At the HSEsol level, GaInMgTe4 (space group #82) shows a net spin moment of 0.00 μ_B/atom.

At the r²SCAN+rVV10 level, cesium strontium chloride (space group #167) shows a net spin moment of 0.00 μ_B/atom.